rSCAN gives Ni$_2$CuIn$_3$ (#65) (remark: doubtful: it includes the strain energy of another functional's geometry) a formation enthalpy of -0.18 eV/atom.

PBE predicts that BaCaNI (Pmm2) has a formation enthalpy of -1.21 eV/atom.

LDA gives Ti$_3$Ta$_2$Nb$_2$N$_7$ (#160) (remark: doubtful: it includes the strain energy of another functional's geometry) a formation enthalpy of -1.96 eV/atom.

SevenNet-0 (machine-learned potential) predicts that Pb2RuSnO6 (I4/m) has a formation enthalpy of -1.17 eV/atom.

r²SCAN+rVV10 predicts that ordered Rb$_{1.5}$Li$_{0.5}$O (#224) (remark: doubtful: it includes the strain energy of another functional's geometry) has a formation enthalpy of -1.04 eV/atom.

PBEsol+D3 predicts that ordered In$_{0.5}$Ga$_{0.5}$Te (#160) has a formation enthalpy of -0.29 eV/atom.

Measurements on TiC (Fm-3m) find a formation enthalpy of -184.5 kJ/mol (298 K). LDA predicts that zinc-blende TiC has a formation enthalpy of -0.14 eV/atom.

SevenNet-l3i5 (machine-learned potential) predicts that Pt$_6$HgSn (#166) has a formation enthalpy of -0.10 eV/atom.

r²SCAN predicts that GaAl$_3$PSb$_2$As (#6) has a formation enthalpy of -0.40 eV/atom.

LDA gives NbMoSSe$_3$ (#156) (remark: doubtful: it includes the strain energy of another functional's geometry) a formation enthalpy of -0.87 eV/atom.

PET-OMAD-S (machine-learned potential) predicts that Ti$_3$Mo$_3$Ge$_5$ (#8) has a formation enthalpy of -0.04 eV/atom.

LDA gives BiVSe$_4$ (#187) (remark: doubtful: it includes the strain energy of another functional's geometry) a formation enthalpy of -0.23 eV/atom.

optB88-vdW gives Hf$_3$S$_4$Se$_2$ (#164) (remark: doubtful: it includes the strain energy of another functional's geometry) a formation enthalpy of -1.73 eV/atom.

PBEsol gives Ta2CSi (R-3m) a formation enthalpy of -0.44 eV/atom.

PBEsol predicts that PbSi$_4$CGe$_4$ (#160) has a formation enthalpy of 0.40 eV/atom.

PBEsol+D3(BJ) gives LaLuSe$_3$ (#11) (remark: doubtful: it relaxed to a cell whose proportions differ from the given one's by over 8%) a formation enthalpy of -1.88 eV/atom.

vdW-DF-C09 gives Ge2SbGaTe5 (P3m1) a formation enthalpy of -0.14 eV/atom.

PBE predicts that W$_2$CrB$_2$ (#58) has a formation enthalpy of -0.37 eV/atom.

SCAN predicts that MgZn$_3$S$_2$Se$_2$ (#156) (remark: doubtful: it includes the strain energy of another functional's geometry) has a formation enthalpy of -1.00 eV/atom.

r²SCAN+rVV10 gives TaPtS2Se2 (C2/m) (remark: doubtful: it includes the strain energy of another functional's geometry) a formation enthalpy of -0.63 eV/atom.

Experiment gives Ni3S4 (Fd-3m) a formation enthalpy of -301.2 kJ/mol (298 K). r²SCAN gives Ni$_3$S$_4$ (#227) (remark: doubtful: it includes the strain energy of another functional's geometry) a formation enthalpy of -0.49 eV/atom.

revPBE predicts that HfP$_2$S$_6$ (#43) has a formation enthalpy of -0.75 eV/atom.

MACE-MPA-0 (machine-learned potential) gives MgSrO4 (I422) a formation enthalpy of -1.63 eV/atom.

LDA predicts that ordered PbS$_{0.75}$Se$_{0.25}$ (#12) (remark: doubtful: it includes the strain energy of another functional's geometry) has a formation enthalpy of -0.57 eV/atom.